{"formula": "isolated slab with 16 metal-atom layers built from bulk ferroelectric Pca21 HfO2 in the (101) orientation", "case": "c as the polar axis, unpassivated, surface polarity assigned as cleaved", "xc": "r²SCAN+rVV10", "remark": "this method missed its lab check; the film left that phase as it relaxed, and what it became depends on the search; the phase may yet survive in DFT; a lower form may have been missed", "cation interlayer relaxation Δd_13,14 vs. bulk (counted from the P+ surface) [%]": -17.1, "cation interlayer relaxation Δd_14,15 vs. bulk (counted from the P+ surface) [%]": 21.3, "cation interlayer relaxation Δd_15,16 vs. bulk (counted from the P+ surface) [%]": -28.0}